Computed values

Q: What does r2SCAN meta-GGA give for K4ThMo4O16 (I41/a)?
A: The energy spacing of the two uppermost valence bands is 0.00 eV.

Q: What does r²SCAN+rVV10 give for C9H10O4 (P-1, no. 2)?
A: The energy spacing of the two uppermost valence bands is 0.02 eV.

Q: What does r2SCAN meta-GGA give for Bi3SbO7 (P-1, no. 2)?
A: The energy spacing of the two uppermost valence bands is 0.08 eV.

Task: estimate the r²SCAN+rVV10 result for Rb2PdMoS4 (Fddd).
Answer: energy spacing of the two uppermost valence bands 0.24 eV

Q: What does r²SCAN+rVV10 give for MgAl2Se4 (R-3m, no. 166)?
A: The energy spacing of the two uppermost valence bands is 0.00 eV.

Q: What does r2SCAN meta-GGA give for K2PbCdO4 (P2/m, no. 10)?
A: The energy spacing of the two uppermost valence bands is 0.10 eV.

Task: estimate the r²SCAN+rVV10 result for aluminium monotelluride (P6_3/mmc, no. 194).
Answer: energy spacing of the two uppermost valence bands 0.95 eV

Q: What does r²SCAN+U give for Ca2Ni3O8 (C2/m, no. 12)?
A: The energy spacing of the two uppermost valence bands is 0.16 eV.

Q: What does r2SCAN meta-GGA give for calcium titanium phosphate (R-3, no. 148)?
A: The energy spacing of the two uppermost valence bands is 0.00 eV.

Task: estimate the r²SCAN+rVV10 result for FrPbCl3 (P4/mbm).
Answer: energy spacing of the two uppermost valence bands 1.36 eV

Q: What does r2SCAN meta-GGA give for Li2InAlF6 (Imm2, no. 44)?
A: The energy spacing of the two uppermost valence bands is 2.51 eV.

Q: What does r²SCAN+rVV10 give for C16H12BrFO2S (P-1, no. 2)?
A: The energy spacing of the two uppermost valence bands is 0.15 eV.